Formula, Symmetry, Case, Method, Result
orthorhombic Pd-Al compound PdAl, Pmmn, -, DFT (LDA), "near-Fermi-level density of states (DOS, window half-width ≈ 0.2 eV) 0.482 states/eV per atom; mean magnitude of the group velocity on the Fermi surface 6.359 10⁵ m/s"
trigonal Ti2N2S, P-3m1, -, TPSS, "near-Fermi-level density of states (DOS, window half-width ≈ 0.2 eV) 0.042 states/eV per atom"
trigonal barium lanthanum nickel phosphide (BaLaNi2P2), P-3m1, on the lattice of BaLaNi2As2, DFT (r2SCAN), "near-Fermi-level density of states (DOS, window half-width ≈ 0.2 eV) 0.404 states/eV per atom"
cubic Nb-Pt-Cu compound NbPtCu4, F-43m, -, r2SCAN+SOC, "near-Fermi-level density of states (DOS, window half-width ≈ 0.2 eV) 0.573 states/eV per atom"
rhombohedral InBNAs, R3m, +1.5% shear strain between [1-100] and [0001], OFR2, "near-Fermi-level density of states (DOS, window half-width ≈ 0.2 eV) 0.035 states/eV per atom; strain energy E_s 0.492 meV/atom; shear stress component 0.683 GPa"
cubic yttrium silver silicide (Y2AgSi), Fm-3m, -, HSE12s, "near-Fermi-level density of states (DOS, window half-width ≈ 0.2 eV) 0.562 states/eV per atom; mean magnitude of the group velocity on the Fermi surface 4.035 10⁵ m/s"
orthorhombic ScGe (scandium monogermanide), Cmcm, -, r2SCAN+SOC, "near-Fermi-level density of states (DOS, window half-width ≈ 0.2 eV) 0.470 states/eV per atom; mean magnitude of the group velocity on the Fermi surface 4.757 10⁵ m/s"
PdGe2TeS4Se, P1, on the lattice of PdPt2TeS4Se, DFT (LDA), "near-Fermi-level density of states (DOS, window half-width ≈ 0.2 eV) 0.216 states/eV per atom"
InBNP, Pmc21, -, hybrid DFT (HSE06), "near-Fermi-level density of states (DOS, window half-width ≈ 0.2 eV) 0.027 states/eV per atom"
tetragonal Ba-Ag-Ga compound BaAgGa3, I4mm, +1.6% biaxial strain in the (001) plane, r2SCAN+D3(BJ), "near-Fermi-level density of states (DOS, window half-width ≈ 0.2 eV) 0.401 states/eV per atom; average in-plane stress (tensile positive) 1.151 GPa"
tetragonal titanium arsenide (Ti2As), I4/mmm, -, MS-B86bl, "near-Fermi-level density of states (DOS, window half-width ≈ 0.2 eV) 0.649 states/eV per atom"
tetragonal niobium titanium silicide (NbTiSi), I4/mmm, -, hybrid DFT (HSE06), "near-Fermi-level density of states (DOS, window half-width ≈ 0.2 eV) 0.450 states/eV per atom; G_VRH 96.12 GPa; VRH-averaged elastic modulus E 244.7 GPa; elastic tensor component C11 254.3 GPa; elastic tensor component C12 157.1 GPa; elastic tensor component C13 107.8 GPa"
monoclinic ordered Hf0.5Ti0.5Se2, P2/m, -2% biaxial strain in the (100) plane, DFT (r2SCAN), "near-Fermi-level density of states (DOS, window half-width ≈ 0.2 eV) 0.131 states/eV per atom"
hexagonal calcium platinum phosphide (CaPtP), P63/mmc, -, WC, "near-Fermi-level density of states (DOS, window half-width ≈ 0.2 eV) 0.475 states/eV per atom"
tetragonal Zn-Ti compound ZnTi, P4/nmm, -, hybrid DFT (HSE06), "near-Fermi-level density of states (DOS, window half-width ≈ 0.2 eV) 0.720 states/eV per atom; mean magnitude of the group velocity on the Fermi surface 2.999 10⁵ m/s"
tetragonal Ti-Ru-Rh compound TiRuRh2, P4/mmm, on the lattice of TiRuNi2, DFT-PBEsol, "near-Fermi-level density of states (DOS, window half-width ≈ 0.2 eV) 0.972 states/eV per atom; mean magnitude of the group velocity on the Fermi surface 4.313 10⁵ m/s; isotropically averaged Drude plasma energy 7.389 eV; unscreened plasma energy in the basal plane 7.228 eV; c-axis unscreened plasma energy 7.700 eV; (ρλ)_avg over directions 5.007 10⁻¹⁶ Ω m²"